Calculated properties

formula & symmetry & method & refractive index at 589 nm (at 6° from c) & refractive index at 589 nm (along b) & refractive index at 589 nm (nearly perpendicular to the bc plane) \\
\hline
nickel metaphosphate (NiP2O6) & C2/c & r2SCAN+U shifted to the HSE06 gap & 1.66 & 1.69 & 1.70 \\